DFT results

Formula, Symmetry, Case, Method, Remark, Electron affinity χ [eV]
GaS, R3m, "sheet, 4 layers", PBE+D4, doubtful, 3.9
GeO₄Sn, P4̄2₁m, "(100) surface, 7.0 Å thick film", DFT-PBE, -, 6.3
PbSeSnTe, R3m, "(112̄0) surface, 4.4 Å thick film", DFT-r2SCAN, -, 3.5
PbFCl-type BaClF, -, "(100) surface, 4.4 Å thick film", DFT-PBE, -, 1.8
Li4NH, -, "(001) film, about 10 Å thick, with Ag for the outermost Li", DFT-r2SCAN, -, 3.4
chalcopyrite AgInS₂, -, "(110) surface, 8.2 Å thick film", PBEsol+D3(BJ), -, 4.7
Au₂S₃, Fdd2, "(010) surface, 10.6 Å thick film", WC, -, 4.9
As₄S₃Se₃, -, two-dimensional crystal, r²SCAN+rVV10, doubtful, 4.4